First-principles data

We ran r2SCAN with HSE06 band edges on Br_O in HZO (P-1) (ordered alloy, 2i site coordinated by 1 Hf, 2 Zr and 1 O (mean distance 2.20 Å), elemental reservoirs) (remark: not converged with the cell's size; not checked against measurements) and found that its defect formation energy E^f for a mid-gap Fermi level is 5.55 eV and its preferred defect charge q with the electron chemical potential at mid-gap is 1 e.